At the LDA level, KICl2(001) (space group C2/c) (13.0 Å slab) (remark: doubtful: it includes the strain energy of another functional's geometry) shows a surface energy of 0.10 J/m². According to MACE-MPA-0 (machine-learned potential), BaSnCuSe3 (space group P21/m) (remark: without LO-TO splitting) has a highest zone-center phonon frequency of 162 cm⁻¹. According to HSE06, V(Pt)⁰ in PtIrSi (space group F-43m) (48 atoms per supercell) has a density of states within about 0.4 eV of the Fermi level of 0.276 states/eV per atom. According to PET-OMat-S (machine-learned potential), V(Y)⁰ in InZnY2 (space group Fm-3m) (supercell size: 32 atoms, reference: pure elements) has a formation energy of 1.82 eV. According to EAM (force field), AgCu2Al (space group Pmmn) has a lowest optical phonon at the zone centre (negative if imaginary) of 86.31 cm⁻¹. According to MS-B86bl, Nb4Ta2CN5(100) (space group C2/m) (5.6 Å slab) (remark: doubtful: it includes the strain energy of another functional's geometry) has a surface energy of 2.32 J/m². According to r2SCAN, B(i)⁰ in Zn2CsBO3Cl2 (space group R32) (supercell size: 36 atoms, reference: pure elements) has a formation energy of 3.22 eV. According to r²SCAN+SOC, a neutral In vacancy (4-fold site) in ScIn2S4 (space group Imma) (28-atom cell) has a density of states within about 0.4 eV of the Fermi level of 0.195 states/eV per atom. According to HSE06, Fe(Cu) in Cu4ScLa (space group Cmmm) (1-in-16 replacement) has a density of states within about 0.4 eV of the Fermi level of 0.564 states/eV per atom, a spin polarisation near the Fermi level of -2.34 %, a net spin moment of the cell of 2.395 μB and a largest spin moment on one atom of 3.095 μB. According to PBEsol, a neutral Y-on-Ca antisite in CaMg6Y (space group P4/mmm) (32-atom cell) has a density of states within about 0.4 eV of the Fermi level of 0.793 states/eV per atom. At the LDA level, AgBaP(11-20) (space group P6_3/mmc) (11.1 Å slab) shows a calculated band gap of 0.16 eV. According to PBEsol, CrHf2Si2(100) (space group P4/mbm) (12.8 Å slab) has a surface energy of 2.64 J/m². At the r2SCAN level, W substituting for Ca in K2NiF4-type Ca2SiO4 (space group I4/mmm) (1 in 10) (remark: doubtful) shows a largest spin moment on one atom of 1.183 μB. At the HSE06 level, the (100) surface of Mn4GaAl5 (space group C2/m) (5.9 Å film) shows a work function of 4.26 eV. According to PBEsol, Zr(U) in USbTe (space group P4/nmm) (1-in-8 replacement) has a lattice constant a of 4.232 Å, a lattice constant c of 8.811 Å, a mean distance from the doped site to its 9 nearest neighbours of 3.084 Å and a change in volume per atom of -0.910 %. At the PET-OMAD-S (machine-learned potential) level, a neutral Hf vacancy in SrHfB2C2 (space group P-3m1) (24-atom cell, from the pure elements) shows a formation energy of 1.98 eV. According to HSE06, P substituting for N in FeRhCo2N (space group P2/m) (1 in 6) has a density of states within about 0.4 eV of the Fermi level of 0.247 states/eV per atom, a spin polarisation near the Fermi level of -42.94 %, a net spin moment of the cell of 46.38 μB and a largest spin moment on one atom of 3.500 μB. At the PBEsol+DMFT level, Bi substituting for Pt (site 3 of 3) in VPt3Se5Te3 (space group P3m1) (1 in 9) shows a largest lasting moment of a d shell in the paramagnet of 2.096 μB and a largest instantaneous moment of a d shell of 2.561 μB. According to r2SCAN, Na(Ca) in a sheet of CaS2O6 (1-in-4 replacement) has a substitution energy of 5.46 eV. According to LDA, Sn(Al) (next to 6 Al and 6 Cu) in Al2Cu2Ni (space group R3m) (1-in-14 replacement) has a density of states within about 0.4 eV of the Fermi level of 0.485 states/eV per atom. According to HSE06, MoUC2(010) (space group Pnma) (7.9 Å slab) (remark: doubtful: it includes the strain energy of another functional's geometry) has a surface energy of 3.10 J/m². At the r2SCAN level, Bi substituting for S in famatinite Cu3SbS4 (space group I-42m) (1 in 16) shows a lattice constant a of 5.407 Å, a lattice constant c of 10.90 Å, a mean distance from the doped site to its 4 nearest neighbours of 2.695 Å and a change in volume per atom of 2.802 %. According to MS1, GaNaO2(110) (space group I-42d) (3.7 Å slab) (remark: doubtful: it includes the strain energy of another functional's geometry) has a surface energy of 0.69 J/m². According to r²SCAN+SOC, InCdAgSe3(010) (space group Cm) (6.4 Å slab) (remark: doubtful: it includes the strain energy of another functional's geometry) has a surface energy of 0.37 J/m². According to PBEsol, H(i)⁰ in Pt2Mo5Ti (space group P-4m2) (32 atoms per supercell) has a density of states within about 0.4 eV of the Fermi level of 0.973 states/eV per atom. According to r²SCAN+D3(BJ)-ATM, F substituting for O in Sr3CaIrO6 (space group R-3c) (1 in 24) (remark: doubtful: the cells may differ in a second way, such as a distortion that only some of them made, so their differences needn't come from the stated change) has a substitution energy of -1.30 eV. At the PBEsol level, PdCo6(11-20) (space group R-3m) (6.3 Å slab) shows a surface energy of 2.51 J/m². At the GFN1-xTB (tight binding) level, MoNb3S7Se (space group R3m) shows a density of states within about 0.4 eV of the Fermi level of 0.707 states/eV per atom. According to HSE06, the (11-20) surface of In2CoNiSb2 (space group R3m) (4.3 Å film) has a density of states within about 0.2 eV of the Fermi level of 0.337 states/eV per atom. At the TM level, GaInAsSb(110) (space group P4mm) (10.8 Å slab) (remark: doubtful: it includes the strain energy of another functional's geometry) shows a surface energy of 0.32 J/m². At the PBEsol level, Al5Co2Ti4 (space group P2/m) shows a bulk modulus of 126 GPa. According to HISS, ZnScY2(110) (space group P4mm) (12.1 Å slab) has a work function of 3.08 eV.